Simulation summary

Formula  System  Method  Remark  ¹⁷O QCC (C_Q) [MHz]
low-density a-InGaZnO4 (ρ = 5.53 g/cm³)  O atom (bonded to 2 In and 2 Zn; 3.34 Å from the defect) at an O vacancy holding one H (charge +1; as H on metal; the missing O was bonded to 3 Ga and 1 Zn; nearest metals Ga at 2.1 Å, Zn at 2.2 Å, Ga at 2.4 Å, Ga at 2.5 Å and Ga at 3.1 Å)  LAK on r2SCAN geometries  such values missed their lab check; a learned potential made the glass; the structure isn't a minimum in HSE06  2.29